compound; symmetry; method; result; expt.
In2S3SeTl2; #42; r²SCAN+rVV10; "mass density 6.49 g cm⁻³; E_hull (compound itself excluded from the hull) 26 meV per atom; cohesive energy 3.40 eV per atom"; -
K2Na4Sr12O15; I4/mmm; r²SCAN+rVV10; "mass density 4.45 g cm⁻³; E_hull (compound itself excluded from the hull) 35 meV per atom; cohesive energy 4.74 eV per atom"; -
Na2Si4O9 (sodium tetrasilicate); #2; r²SCAN+rVV10; "mass density 2.50 g cm⁻³; E_hull (compound itself excluded from the hull) 44 meV per atom; cohesive energy 5.98 eV per atom"; Na2Si4O9 (ertixiite, cubic): density = 2.35 g/cm³
Br5Cs3Cu2; #62; r²SCAN+rVV10; "mass density 4.44 g cm⁻³; E_hull (compound itself excluded from the hull) -5 meV per atom; cohesive energy 3.19 eV per atom"; -
CuN16Sc7Zr8; #164; DFT (r2SCAN); "mass density 5.78 g cm⁻³; E_hull (compound itself excluded from the hull) 36 meV per atom; cohesive energy 6.77 eV per atom; DOS(EF) 0.20 per eV per atom"; -
tetragonal niobyl phosphate; -; rev-vdW-DF2; "mass density 4.01 g cm⁻³; E_hull (compound itself excluded from the hull) -43 meV per atom"; -
Bi2O4Pt; #2; r²SCAN+D4; mass density 10.75 g cm⁻³; -
Ba2Ca6Rh; Fm-3m; r²SCAN+rVV10; "mass density 2.70 g cm⁻³; E_hull (compound itself excluded from the hull) 13 meV per atom; cohesive energy 2.73 eV per atom; DOS(EF) 1.06 per eV per atom"; -
Ni7Pt2B8; C2/m; DFT (r2SCAN); "mass density 9.90 g cm⁻³; E_hull (compound itself excluded from the hull) 48 meV per atom; cohesive energy 5.70 eV per atom; DOS(EF) 0.27 per eV per atom"; -
LiNaNb2Te4; #58; r²SCAN+rVV10; "mass density 6.28 g cm⁻³; E_hull (compound itself excluded from the hull) 26 meV per atom; cohesive energy 4.03 eV per atom"; -
S4Zr3; #65; DFT (r2SCAN); "mass density 4.84 g cm⁻³; E_hull (compound itself excluded from the hull) 54 meV per atom; cohesive energy 5.94 eV per atom; DOS(EF) 0.48 per eV per atom"; -
Co3OsIr2; Amm2; DFT (r2SCAN); "mass density 16.60 g cm⁻³; E_hull (compound itself excluded from the hull) 126 meV per atom; cohesive energy 5.97 eV per atom; DOS(EF) 0.95 per eV per atom"; -
B8CdCo8Mg; #11; DFT (r2SCAN); "mass density 7.20 g cm⁻³; E_hull (compound itself excluded from the hull) 47 meV per atom; cohesive energy 5.23 eV per atom; DOS(EF) 0.24 per eV per atom"; -
Cu; Fm-3m; DFT (r2SCAN); "mass density 9.23 g cm⁻³; E_hull (compound itself excluded from the hull) 0 meV per atom; cohesive energy 3.89 eV per atom; DOS(EF) 0.28 per eV per atom"; density = 8.933 g/cm³ (fcc, 293 K, X-ray), cohesive energy = 336 kJ/mol (fcc)
Ag2BeSnTe4; #121; r²SCAN+rVV10; "mass density 5.93 g cm⁻³; E_hull (compound itself excluded from the hull) 57 meV per atom; cohesive energy 3.12 eV per atom"; -
AsVW4; #139; DFT (r2SCAN); "mass density 14.26 g cm⁻³; E_hull (compound itself excluded from the hull) 104 meV per atom; cohesive energy 6.68 eV per atom; DOS(EF) 0.49 per eV per atom"; -